Simulation summary

| formula | system | theory | remark | result |
|---|---|---|---|---|
| bare Rh(111) | reaction Ru(tmm)(CO)3 → C7H5O3Ru* + H* (by C-H scission; Ru(tmm)(CO)3 = tricarbonyl(trimethylenemethane)ruthenium) at a full inhibitor layer of (dimethylamino)trimethylsilane (bound by SiMe3(NMe2) → SiC5H14N* + ½ H2; 2.0 per nm²), less one molecule per cell,, 0.99 nm² cell | optB88-vdW//r²SCAN+rVV10 | not checked against measurements; its electronic state is in doubt; r2SCAN+rVV10's magnetism here may be an artefact | transition-state energy (relative to the separated reactants) -2.24 eV; shift of the transition-state energy by the inhibitor (inhibited less uninhibited surface, each at its best site) 0.41 eV; reaction energy (from the separated reactants to the adsorbed products) -2.83 eV |
| amorphous MoO3, OH coverage 4.1 nm⁻² (native MoOx model) | reaction C2H3O2* + H2 → AcOH + H* at a full inhibitor layer of acetic acid (bound by AcOH + OH* → C2H3O2* + H2O; 4.1 per nm²), 10 Pa gas pressure, 1.46 nm² cell | transition-state theory on optB88-vdW//r²SCAN+rVV10 | r2SCAN+rVV10 missed its lab check on layers' densities and losses; an upper limit; from a constrained structure, not a true saddle; one patch of a glass that a learned potential made; the loss may only thin the layer; the reference surface relaxed to a lower form; with estimated vibrations | log10 of the net rate per site in s⁻¹, ignoring competing reactions (150 °C) -13.0; log10 of the net rate per site in s⁻¹, ignoring competing reactions (250 °C) -9.8; log10 of the net rate per site in s⁻¹, ignoring competing reactions (350 °C) -7.6; log10 of the net rate per site in s⁻¹, ignoring competing reactions (450 °C) -5.9 |
| pristine TiN(100) | H2 adsorbed on a full inhibitor layer of butanal (bound by butanal → C4H7O* + ½ H2; 5.6 per nm²), 10 Pa gas pressure, 1.78 nm² cell | transition-state theory on optB88-vdW//r²SCAN+rVV10 | r2SCAN+rVV10 missed its lab check on layers' densities and losses | log10 of the equilibrium fractional coverage by the intact molecule, ignoring reactions (250 °C) -10.1 |
| a-HfO2 with an OH site density of 6.7 sites/nm² | tetrakis(dimethylamido)hafnium adsorbed on a full inhibitor layer of 1-octanethiol (bound by OctSH + OH* → C8H17S* + H2O; 4.2 per nm²), less one molecule per cell,, simulation cell cross-section 1.19 nm² | r²SCAN+rVV10 | not checked against measurements; one patch of a glass that a learned potential made | molecular adsorption energy (negative if bound) -0.73 eV |
| bare Ru(0001) | tris(acetylacetonato)ruthenium adsorbed on a full inhibitor layer of (dimethylamino)trimethylsilane (bound by SiMe3(NMe2) → SiC5H14N* + ½ H2; 1.9 per nm²), 1.57 nm² cell, gas at 10 Pa | transition-state theory on optB88-vdW//r²SCAN+rVV10 | not checked against measurements; with estimated vibrations | log10 of the equilibrium fractional coverage by the intact molecule, ignoring reactions (250 °C) -5.0 |
| rutile SnO2(110) terminated by 4.7 terminal and 4.7 bridging OH groups per nm² | reaction O-H* + MoOCl4 → O-MoCl4(OH)*, simulation cell cross-section 1.29 nm² | optB88-vdW//r²SCAN+rVV10 | not checked against measurements; other bonds change too; sensitive to the slab's thickness | reaction energy (from the separated reactants to the adsorbed products) -0.44 eV |
| clean (110) facet of W | reaction [C6H6N]* + HfCp2Cl2 → Cl* + [C6H6N]Hf(C5H5)2Cl* (HfCp2Cl2 = dichlorobis(cyclopentadienyl)hafnium) at a full inhibitor layer of aniline (bound by aniline → C6H6N* + ½ H2; 2.7 per nm²), less one molecule per cell,, simulation cell cross-section 1.48 nm² | rev-vdW-DF2//r²SCAN+rVV10 | not checked against measurements | reaction energy (from the separated reactants to the adsorbed products) -0.87 eV |
| amorphous Al2O3 with a surface F density of 7.2 nm⁻² | reaction RuCp2 → Ru(C5H5)* + C5H5* (RuCp2 = bis(cyclopentadienyl)ruthenium), 10 Pa gas pressure, 1.11 nm² cell | transition-state theory on rev-vdW-DF2//r²SCAN+rVV10 | this method missed its lab check on sticking probabilities; a lower path may exist; a structure isn't fully relaxed; one patch of a glass that a learned potential made; the slab has a lower form | Arrhenius activation energy of the reaction from the adsorbed state (250 °C) 3.27 eV; log10 of the rate constant of the reaction from the adsorbed state in s⁻¹ (250 °C) -19.2; log10 of the reverse rate constant in s⁻¹ (250 °C) 9.1; log10 of the forward rate per site in s⁻¹, ignoring the reverse reaction (250 °C) -24.1 |
| β-Si3N4(0001) with 6.0 OH and 6.0 NH per nm², carrying the product of O-H* + Mo(MeCp)(CO)2(NO) → O-Mo(CO)2(NO)* + MeCpH | reaction Mo(CO)2(NO)* + H2 → Mo(CO)(NO)(H2)* + CO, simulation cell cross-section 1.50 nm² | r²SCAN+rVV10 | the precursor's own reaction is doubtful; the slab has a lower form | length of the new Mo-H bond in the product 1.79 Å |
| Mo(110) with a (2×1) overlayer of 0.5 ML O in threefold hollow sites | reaction [C4H9S]* + Ru(EtCp)2 → EtCp* + [C4H9S]Ru(EtCp) (Ru(EtCp)2 = bis(ethylcyclopentadienyl)ruthenium) at a full inhibitor layer of butanethiol (bound by BuSH → C4H9S* + ½ H2; 5.0 per nm²), 10 Pa gas pressure, 1.82 nm² cell | transition-state theory on optB88-vdW//r²SCAN+rVV10 | not checked against measurements; a product has no bond to the surface, and might desorb; no saddle was found; the products lie above the transition state; with estimated vibrations | log10 of the net rate per site in s⁻¹, ignoring competing reactions (150 °C) -34.1; log10 of the net rate per site in s⁻¹, ignoring competing reactions (250 °C) -26.7; log10 of the net rate per site in s⁻¹, ignoring competing reactions (350 °C) -21.8 |
| bare Cu(111) | hydridodimethylaluminium adsorbed on a full inhibitor layer of aniline (bound by aniline → C6H6N* + ½ H2; 5.4 per nm²), 1.48 nm² cell | r²SCAN+rVV10 | - | shortest distance from the molecule's Al to an inhibitor's C 2.59 Å; height of the precursor's Al above the undisturbed layer's top heavy atom 2.3 Å; net Bader charge of the adsorbed molecule 0.00 e |
| wurtzite-structure (B4) CoO(0001) with 5.7 bridging OH per nm², standing in for the native oxide of cobalt | reaction [C4H9O3P]H* + MoO2Cl2 → [C4H9O3P]MoOCl2(OH)* at a full inhibitor layer of butylphosphonic acid (bound by BuPO3H2 → PC4H10O3* + H*; 2.8 per nm²), simulation cell cross-section 1.40 nm² | rev-vdW-DF2//r²SCAN+rVV10 | not checked against measurements; this method nearly closes the oxide's gap | transition-state energy (relative to the separated reactants) -0.79 eV; activation barrier (from the adsorbed state) 0.10 eV |